Relaxed structures from a DFT study of WF6 adsorbed on GaN(0001), with three F for every four top Ga atoms

They can include metastable forms and reference structures, such as a clean host or a free molecule. Learned potentials proposed many of the starting structures, and made any amorphous part.

A slab (F15Ga48H9N48W), relaxed in r2SCAN+rVV10 with the first 57 atoms held:
121
Lattice="11.0056 0 0 -5.5028 9.5311 0 0 0 32" pbc="T T F"
H 1.827 0.012 5
H -0.903 1.589 5
H 1.827 3.165 5
H 7.33 3.189 5
H 4.599 4.766 5
H 7.33 6.342 5
H 1.827 6.366 5
H -0.903 7.943 5
H 1.827 9.519 5
N 7.339 0.003 6.02
N 4.586 1.589 5.953
N 10.085 1.589 6.02
N 1.836 3.18 6.02
N 7.339 3.174 6.02
N -0.917 4.766 5.953
N 4.582 4.766 6.02
N -3.667 6.357 6.02
N 1.836 6.351 6.02
N -0.921 7.943 6.02
N 4.586 7.943 5.953
N -3.667 9.528 6.02
Ga 3.708 0.068 6.603
Ga 0.917 1.589 6.64
Ga 6.341 1.589 6.603
Ga 3.708 3.109 6.603
Ga -1.795 3.245 6.603
Ga 0.839 4.766 6.603
Ga 6.42 4.766 6.64
Ga -1.795 6.286 6.603
Ga 3.708 6.422 6.603
Ga 0.917 7.943 6.64
Ga 6.341 7.943 6.603
Ga 3.708 9.463 6.603
N 3.668 0 8.559
N 9.171 0 8.559
N 0.917 1.589 8.559
N 6.42 1.589 8.559
N -1.834 3.177 8.559
N 3.668 3.177 8.559
N 0.917 4.766 8.559
N 6.42 4.766 8.559
N -1.834 6.354 8.559
N 3.668 6.354 8.559
N -4.586 7.943 8.559
N 0.917 7.943 8.559
Ga 1.834 0 9.197
Ga 7.337 0 9.197
Ga -0.917 1.589 9.197
Ga 4.586 1.589 9.197
Ga 1.834 3.177 9.197
Ga 7.337 3.177 9.197
Ga -0.917 4.766 9.197
Ga 4.586 4.766 9.197
Ga -3.668 6.354 9.197
Ga 1.834 6.354 9.197
Ga -0.917 7.943 9.197
Ga 4.586 7.943 9.197
N 4.609 1.578 11.131
N 10.089 1.583 11.15
N 1.822 3.154 11.095
N -0.934 4.767 11.123
N 4.593 4.788 11.11
N 1.834 6.345 11.143
N -3.674 6.368 11.136
N 1.851 0.005 11.152
N 7.329 3.18 11.152
N -0.898 7.943 11.161
N 4.575 7.949 11.16
N 1.823 9.529 11.181
Ga 3.668 3.181 11.676
Ga 0.907 4.732 11.737
Ga 3.693 0.012 11.803
Ga 9.163 0.006 11.83
Ga 0.919 1.591 11.799
Ga -1.835 3.18 11.797
Ga 6.412 4.777 11.777
Ga 3.664 6.347 11.81
Ga -1.838 6.353 11.765
Ga 0.937 7.918 11.836
Ga -4.593 7.959 11.788
Ga 6.419 1.603 11.854
N 3.664 3.209 13.536
N 0.876 4.638 13.629
N -1.836 3.188 13.727
N 6.389 4.831 13.713
N -1.861 6.359 13.721
N -4.582 7.987 13.746
N 3.736 0.014 13.778
N 9.155 0.013 13.799
N 0.937 1.589 13.75
N 6.411 1.633 13.845
N 3.647 6.331 13.768
N 0.951 7.855 13.832
Ga 1.885 0.044 14.326
Ga 4.546 4.695 14.339
Ga 7.321 6.377 14.276
Ga -0.895 7.905 14.313
Ga -0.909 1.618 14.378
Ga 4.529 1.748 14.414
Ga 1.939 3.163 14.352
Ga 7.328 3.276 14.443
Ga -0.917 4.776 14.364
Ga 1.786 6.136 14.401
Ga 4.564 7.933 14.379
Ga 1.813 9.527 14.435
F 2.954 1.892 15.633
F 2.551 4.712 15.622
F 5.185 3.413 15.655
F -0.073 5.78 15.73
F 8.006 4.132 15.896
F -0.668 1.85 16.114
F 4.602 7.679 16.127
F -3.521 6.724 16.192
F -1.398 8.111 16.192
F -3.701 9.153 16.234
F 1.504 9.499 16.175
W -2.822 7.977 17.624
F 3.442 0.071 17.921
F -1.859 6.461 17.882
F 6.439 7.84 18.066
F -2.684 7.971 19.454

A slab (F15Ga48H9N48W), relaxed in r2SCAN+rVV10 with the first 57 atoms held:
121
Lattice="11.0056 0 0 -5.5028 9.5311 0 0 0 32" pbc="T T F"
H 1.827 0.012 5
H -0.903 1.589 5
H 1.827 3.165 5
H 7.33 3.189 5
H 4.599 4.766 5
H 7.33 6.342 5
H 1.827 6.366 5
H -0.903 7.943 5
H 1.827 9.519 5
N 7.339 0.003 6.02
N 4.586 1.589 5.953
N 10.085 1.589 6.02
N 1.836 3.18 6.02
N 7.339 3.174 6.02
N -0.917 4.766 5.953
N 4.582 4.766 6.02
N -3.667 6.357 6.02
N 1.836 6.351 6.02
N -0.921 7.943 6.02
N 4.586 7.943 5.953
N -3.667 9.528 6.02
Ga 3.708 0.068 6.603
Ga 0.917 1.589 6.64
Ga 6.341 1.589 6.603
Ga 3.708 3.109 6.603
Ga -1.795 3.245 6.603
Ga 0.839 4.766 6.603
Ga 6.42 4.766 6.64
Ga -1.795 6.286 6.603
Ga 3.708 6.422 6.603
Ga 0.917 7.943 6.64
Ga 6.341 7.943 6.603
Ga 3.708 9.463 6.603
N 3.668 0 8.559
N 9.171 0 8.559
N 0.917 1.589 8.559
N 6.42 1.589 8.559
N -1.834 3.177 8.559
N 3.668 3.177 8.559
N 0.917 4.766 8.559
N 6.42 4.766 8.559
N -1.834 6.354 8.559
N 3.668 6.354 8.559
N -4.586 7.943 8.559
N 0.917 7.943 8.559
Ga 1.834 0 9.197
Ga 7.337 0 9.197
Ga -0.917 1.589 9.197
Ga 4.586 1.589 9.197
Ga 1.834 3.177 9.197
Ga 7.337 3.177 9.197
Ga -0.917 4.766 9.197
Ga 4.586 4.766 9.197
Ga -3.668 6.354 9.197
Ga 1.834 6.354 9.197
Ga -0.917 7.943 9.197
Ga 4.586 7.943 9.197
N 1.831 0.012 11.137
N 1.832 3.17 11.145
N 7.332 3.157 11.132
N -0.933 4.747 11.137
N 4.572 4.769 11.108
N -3.648 6.361 11.102
N 1.819 6.359 11.143
N -0.914 7.958 11.134
N 7.352 0.01 11.174
N 4.596 1.597 11.16
N 10.082 1.579 11.165
N 4.596 7.934 11.153
Ga 6.42 4.772 11.687
Ga 3.661 0.014 11.806
Ga 0.91 1.584 11.812
Ga 3.677 3.191 11.791
Ga 9.148 3.164 11.819
Ga 0.895 4.756 11.757
Ga 3.665 6.344 11.769
Ga -1.821 6.359 11.762
Ga -4.557 7.935 11.774
Ga 0.909 7.963 11.792
Ga 3.688 9.51 11.846
Ga 6.419 1.593 11.86
N 6.407 4.815 13.55
N 3.666 0.026 13.735
N 3.669 3.247 13.739
N 0.863 4.755 13.712
N 3.629 6.322 13.72
N -1.802 6.364 13.692
N -4.496 7.911 13.704
N 0.909 7.958 13.745
N 0.918 1.604 13.769
N 9.115 3.158 13.779
N 3.738 9.453 13.836
N 6.428 1.604 13.855
Ga 1.796 6.349 14.21
Ga 1.843 3.189 14.258
Ga -0.994 4.758 14.344
Ga 7.372 6.277 14.302
Ga 1.856 0.008 14.431
Ga 10.089 1.572 14.442
Ga 7.242 3.319 14.423
Ga 4.694 4.795 14.386
Ga 4.709 7.817 14.354
Ga -0.935 7.971 14.357
Ga 1.868 9.521 14.434
Ga 4.554 1.643 14.455
F 7.974 4.933 15.62
F 5.626 3.58 15.665
F 5.29 6.446 15.652
F 3.68 1.54 16.006
F -4.411 9.328 16.022
F 1.813 6.076 16.128
F -1.169 7.794 16.095
F 9.892 1.879 16.163
F 1.695 3.53 16.169
F -0.396 4.88 16.224
F 1.872 9.288 16.178
W 1.095 4.838 17.594
F 2.908 4.782 17.787
F 0.148 3.36 18.014
F 0.279 6.407 17.955
F 1.251 4.862 19.42

A slab (F15Ga48H9N48W), relaxed in r2SCAN+rVV10 with the first 57 atoms held:
121
Lattice="11.0056 0 0 -5.5028 9.5311 0 0 0 32" pbc="T T F"
H 1.827 0.012 5
H -0.903 1.589 5
H 1.827 3.165 5
H 7.33 3.189 5
H 4.599 4.766 5
H 7.33 6.342 5
H 1.827 6.366 5
H -0.903 7.943 5
H 1.827 9.519 5
N 7.339 0.003 6.02
N 4.586 1.589 5.953
N 10.085 1.589 6.02
N 1.836 3.18 6.02
N 7.339 3.174 6.02
N -0.917 4.766 5.953
N 4.582 4.766 6.02
N -3.667 6.357 6.02
N 1.836 6.351 6.02
N -0.921 7.943 6.02
N 4.586 7.943 5.953
N -3.667 9.528 6.02
Ga 3.708 0.068 6.603
Ga 0.917 1.589 6.64
Ga 6.341 1.589 6.603
Ga 3.708 3.109 6.603
Ga -1.795 3.245 6.603
Ga 0.839 4.766 6.603
Ga 6.42 4.766 6.64
Ga -1.795 6.286 6.603
Ga 3.708 6.422 6.603
Ga 0.917 7.943 6.64
Ga 6.341 7.943 6.603
Ga 3.708 9.463 6.603
N 3.668 0 8.559
N 9.171 0 8.559
N 0.917 1.589 8.559
N 6.42 1.589 8.559
N -1.834 3.177 8.559
N 3.668 3.177 8.559
N 0.917 4.766 8.559
N 6.42 4.766 8.559
N -1.834 6.354 8.559
N 3.668 6.354 8.559
N -4.586 7.943 8.559
N 0.917 7.943 8.559
Ga 1.834 0 9.197
Ga 7.337 0 9.197
Ga -0.917 1.589 9.197
Ga 4.586 1.589 9.197
Ga 1.834 3.177 9.197
Ga 7.337 3.177 9.197
Ga -0.917 4.766 9.197
Ga 4.586 4.766 9.197
Ga -3.668 6.354 9.197
Ga 1.834 6.354 9.197
Ga -0.917 7.943 9.197
Ga 4.586 7.943 9.197
N 4.61 1.6 11.11
N 1.82 3.147 11.111
N -0.94 4.75 11.11
N 4.58 4.789 11.126
N 1.836 6.352 11.149
N 7.32 6.371 11.126
N -0.884 7.94 11.11
N -3.668 9.528 11.149
N -0.912 1.588 11.181
N 7.336 3.178 11.159
N 4.586 7.942 11.19
N 1.832 9.527 11.181
Ga 3.698 0.004 11.713
Ga 3.664 3.181 11.703
Ga 0.899 4.742 11.714
Ga -1.836 6.36 11.703
Ga 9.171 0.001 11.849
Ga 0.929 1.575 11.839
Ga 6.415 1.594 11.829
Ga -1.837 3.184 11.829
Ga 6.411 4.781 11.77
Ga 3.657 6.35 11.847
Ga 0.922 7.925 11.839
Ga -4.576 7.95 11.847
N 3.791 0.015 13.601
N 3.647 3.188 13.591
N 0.842 4.667 13.602
N -1.833 6.378 13.591
N 6.386 4.824 13.693
N 9.166 0.009 13.825
N 0.969 1.557 13.826
N 6.398 1.624 13.818
N -1.855 3.213 13.818
N 3.623 6.324 13.843
N 0.918 7.882 13.826
N -4.537 7.966 13.843
Ga 4.512 1.658 14.326
Ga 1.882 3.207 14.312
Ga -0.942 4.863 14.326
Ga -0.968 7.916 14.312
Ga 2.05 0.002 14.414
Ga -0.894 1.607 14.422
Ga 7.285 3.267 14.372
Ga 4.558 4.692 14.356
Ga 1.724 6.168 14.414
Ga -3.592 6.34 14.356
Ga 4.592 7.93 14.435
Ga 1.806 9.52 14.423
F 3.086 1.431 15.654
F 5.173 3.587 15.742
F 2.381 4.538 15.66
F -2.94 5.257 15.741
F -0.032 5.985 15.655
F -2.371 8.148 15.66
F -0.715 1.837 16.173
F 4.702 7.742 16.189
F 1.518 9.482 16.174
F 7.627 2.679 16.281
F 5.999 1.874 18.11
F -1.849 3.699 18.089
F 6.672 4.351 18.084
W 7.587 2.773 18.211
F 8.494 1.198 18.299
F 7.539 2.876 20.022

A slab (F15Ga48H9N48W), relaxed in r2SCAN+rVV10 with the first 57 atoms held:
121
Lattice="11.0056 0 0 -5.5028 9.5311 0 0 0 32" pbc="T T F"
H 1.827 0.012 5
H -0.903 1.589 5
H 1.827 3.165 5
H 7.33 3.189 5
H 4.599 4.766 5
H 7.33 6.342 5
H 1.827 6.366 5
H -0.903 7.943 5
H 1.827 9.519 5
N 7.339 0.003 6.02
N 4.586 1.589 5.953
N 10.085 1.589 6.02
N 1.836 3.18 6.02
N 7.339 3.174 6.02
N -0.917 4.766 5.953
N 4.582 4.766 6.02
N -3.667 6.357 6.02
N 1.836 6.351 6.02
N -0.921 7.943 6.02
N 4.586 7.943 5.953
N -3.667 9.528 6.02
Ga 3.708 0.068 6.603
Ga 0.917 1.589 6.64
Ga 6.341 1.589 6.603
Ga 3.708 3.109 6.603
Ga -1.795 3.245 6.603
Ga 0.839 4.766 6.603
Ga 6.42 4.766 6.64
Ga -1.795 6.286 6.603
Ga 3.708 6.422 6.603
Ga 0.917 7.943 6.64
Ga 6.341 7.943 6.603
Ga 3.708 9.463 6.603
N 3.668 0 8.559
N 9.171 0 8.559
N 0.917 1.589 8.559
N 6.42 1.589 8.559
N -1.834 3.177 8.559
N 3.668 3.177 8.559
N 0.917 4.766 8.559
N 6.42 4.766 8.559
N -1.834 6.354 8.559
N 3.668 6.354 8.559
N -4.586 7.943 8.559
N 0.917 7.943 8.559
Ga 1.834 0 9.197
Ga 7.337 0 9.197
Ga -0.917 1.589 9.197
Ga 4.586 1.589 9.197
Ga 1.834 3.177 9.197
Ga 7.337 3.177 9.197
Ga -0.917 4.766 9.197
Ga 4.586 4.766 9.197
Ga -3.668 6.354 9.197
Ga 1.834 6.354 9.197
Ga -0.917 7.943 9.197
Ga 4.586 7.943 9.197
N 1.854 0.008 11.147
N 1.84 3.161 11.139
N 7.334 3.19 11.147
N -0.923 4.738 11.117
N 4.574 4.765 11.111
N 1.806 6.354 11.136
N 7.326 6.369 11.096
N 4.595 7.948 11.145
N -0.898 7.954 11.133
N 4.607 1.599 11.165
N 10.076 1.581 11.171
N 1.833 9.521 11.187
Ga -1.84 6.346 11.695
Ga 3.652 6.346 11.746
Ga 3.697 0.002 11.796
Ga 0.911 1.581 11.792
Ga 6.446 1.607 11.832
Ga 3.678 3.195 11.793
Ga 9.155 3.183 11.834
Ga 0.901 4.747 11.761
Ga 6.403 4.799 11.761
Ga -4.566 7.944 11.776
Ga 3.671 9.511 11.839
Ga 0.91 7.926 11.857
N 6.361 4.898 13.641
N -1.855 6.325 13.559
N 3.612 6.349 13.641
N 0.922 1.565 13.749
N 0.872 4.686 13.694
N -4.532 7.968 13.733
N 3.741 0.013 13.767
N 6.473 1.641 13.819
N 3.671 3.216 13.758
N 9.132 3.186 13.807
N 3.69 9.466 13.839
N 0.892 7.889 13.854
Ga 4.63 1.655 14.309
Ga 1.84 3.169 14.27
Ga 4.642 7.811 14.281
Ga -3.605 9.521 14.307
Ga 10.07 1.587 14.394
Ga 7.244 3.389 14.434
Ga -0.969 4.833 14.353
Ga 1.809 6.229 14.395
Ga -3.596 6.36 14.405
Ga -0.994 7.808 14.394
Ga 1.827 9.512 14.434
Ga 4.589 4.852 14.484
F 8.057 4.864 15.641
F 5.585 3.578 15.693
F -0.248 6.029 15.677
F 5.244 6.601 15.684
F -2.496 7.664 15.655
F 2.679 5.279 15.769
F 1.783 0.358 16.235
F 4.079 1.391 16.191
F -0.901 1.7 16.157
F 1.934 2.783 16.202
F 1.619 9.498 16.192
W 2.673 1.55 17.617
F 3.635 3.079 17.837
F -2.09 9.45 17.94
F 0.932 1.651 18.093
F 2.848 1.6 19.445
